At the r²SCAN+rVV10 level, the etch step (*Si)SiH3 + H(g) → *Si• + SiH4(g) (H• breaking the last Si-Si back bond) on Si(111) surface with each topmost Si atom bonded to one H atom (cell area 1.15 nm²) (remark: not checked against measurements) shows an energy of reaction for infinitely separated reactants and products of -0.98 eV, a ΔE (separated reactants → adsorbed products) of -1.16 eV and an E<sub>des</sub> of the gaseous product of 0.18 eV. At the optB88-vdW//rev-vdW-DF2 level, the bond scission of adsorbed CH<sub>2</sub>CHCHCH<sub>2</sub> that gives CH<sub>2</sub>CHCCH<sub>2</sub>* and H* on molybdenum (110) (remark: not checked against measurements) shows a Δ<sub>r</sub>E for separately adsorbed species of -0.55 eV. At the HSE06-D3(BJ)//r²SCAN+rVV10 level, the etch step (*N)2(*NH)Zr(NH2) + HF(g) → (*N)2(*NH)ZrF + NH3(g) (HF replacing NH2; Zr in place of the reacting Si atom; the site also has a dative bond to *NH) on β-Si3N4(0001) with 6.0 NH2 and 6.0 NH per nm² (1.50 nm² cell) (remark: not checked against measurements) shows an energy of reaction for infinitely separated reactants and products of -1.34 eV, a ΔE (separated reactants → adsorbed products) of -1.81 eV and an E<sub>des</sub> of the gaseous product of 0.46 eV. According to optB88-vdW//r²SCAN+rVV10, the reaction AlMe3 → C3H8Al* + H* (by C-H scission; AlMe3 = trimethylaluminium) on bare Ru(0001) (1.01 nm² cell) (remark: not checked against measurements; other bonds change too) has a reaction energy from the separated reactants to the adsorbed products of -2.37 eV. At the r²SCAN+rVV10 level, the reaction O-H* + Hf(NMe2)4 → O-Hf(NMe2)3* + HNMe2 (Hf(NMe2)4 = tetrakis(dimethylamido)hafnium) on amorphous TiO<sub>2</sub> with 4.1 OH/nm² (surface cell area 1.46 nm²) (remark: not checked against measurements; one patch of a glass that a learned potential made) shows a reaction energy from the separated reactants to the adsorbed products of -3.38 eV, a reaction energy including product desorption, relative to the separated reactants of -1.97 eV and an energy of desorption of the volatile product of 1.40 eV. At the rev-vdW-DF2 level, the reaction ScCp2* + H* → Sc(Cp)* + CpH* on Al/Sc-terminated Al3Sc(111) (remark: this method puts whole depositions too far uphill) shows a Δ<sub>r</sub>E for separately adsorbed species of 0.78 eV. At the rev-vdW-DF2//r²SCAN+rVV10 level, the reaction Ru(C5H5)* + H2 → RuH* + CpH on amorphous HfO2 with 6.7 OH per nm², carrying the product of O-H* + RuCp2 → O-Ru(C5H5)* + CpH (surface cell area 1.19 nm²) (remark: not checked against measurements; a structure isn't fully relaxed; one patch of a glass that a learned potential made; the reference surface relaxed to a lower form) shows a reaction energy including product desorption, relative to the separated reactants of 3.41 eV. According to rev-vdW-DF2, loss of one Cl atom from adsorbed SiCl<sub>3</sub>OH to the surface, forming SiCl<sub>2</sub>OH* and Cl*, on Si-terminated WSi<sub>2</sub>(112) in the tetragonal phase (remark: not checked against measurements) has a Δ<sub>r</sub>E for separately adsorbed species of -1.33 eV. At the RPBE//rev-vdW-DF2 level, SiH<sub>2</sub>F<sub>2</sub>(ads) → SiH<sub>2</sub>F(ads) + F(ads) on Si-terminated NiSi<sub>2</sub>(111) (remark: not checked against measurements) shows a Δ<sub>r</sub>E for separately adsorbed species of -0.45 eV. According to optB88-vdW//r²SCAN+rVV10, the reaction O-H* + Ru(EtCp)(dmpd) → O-Ru(EtCp)* + Hdmpd (Ru(EtCp)(dmpd) = (2,4-dimethylpentadienyl)(ethylcyclopentadienyl)ruthenium) on native copper oxide modeled as Cu<sub>2</sub>O(100) with 5.6 bridging OH nm⁻² (surface cell area 1.43 nm²) (remark: not checked against measurements) has a reaction energy from the separated reactants to the adsorbed products of -0.52 eV, a reaction energy including product desorption, relative to the separated reactants of 0.36 eV and an energy of desorption of the volatile product of 0.88 eV. At the rev-vdW-DF2 level, the reaction acac* → CH3C(O)CHC(CH2)O* + H* on Si-terminated MnP-type RhSi(011) (axes b < a < c) (acac: acetylacetonate) (remark: not checked against measurements) shows a Δ<sub>r</sub>E for separately adsorbed species of -0.22 eV. At the rev-vdW-DF2 level, the reaction Ni(CH3CH(CH3)NCHCHNC(CH3)CH3)(iPr-dad)* → Ni(iPr-dad)* + CH3CH(CH3)NCHCHNC(CH3)CH3* on Al/Ni-terminated NiAl(110) (iPr-dad: 1,4-diisopropyl-1,4-diazabutadiene) (remark: this method puts whole depositions too far uphill) shows a Δ<sub>r</sub>E for separately adsorbed species of -0.37 eV. According to r²SCAN+rVV10//rev-vdW-DF2, the reaction CH3CH(CH3)NC(CH3)NC(CH3)2O* → CH3CH(CH3)NC(CH3)NC(CH3)CH3* + O* on Cu(111) (remark: not checked against measurements) has a Δ<sub>r</sub>E for separately adsorbed species of 0.89 eV. At the ωB97M-V//r²SCAN+rVV10 level, the reaction OH* + triazole → C2H2N3* + H2O (triazole = 1,2,4-triazole) on methylated amorphous SiO<sub>2</sub> with 2.8 Si-CH<sub>3</sub>/nm² and 1.4 OH/nm² (model of SiOCH) (surface cell area 1.45 nm²) (remark: not checked against measurements; one patch of a glass that a learned potential made; the slab may have a lower form) shows a reaction energy from the separated reactants to the adsorbed products of 0.20 eV, a reaction energy including product desorption, relative to the separated reactants of 0.38 eV and an energy of desorption of the volatile product of 0.18 eV. According to rev-vdW-DF2, the decomposition of *B2 to 2 *B over tetragonal MoSi<sub>2</sub>(112) with silicon termination (remark: not checked against measurements; the surface itself rearranges; an adsorbed atom has sunk below the surface) has a Δ<sub>r</sub>E for separately adsorbed species of -0.13 eV. At the RPBE//rev-vdW-DF2 level, AlBrI<sub>3</sub>_ad → AlBrI<sub>2</sub>_ad + I_ad on Al-terminated γ-TiAl (110) (remark: this method puts whole depositions too far uphill) shows a Δ<sub>r</sub>E for separately adsorbed species of -1.09 eV.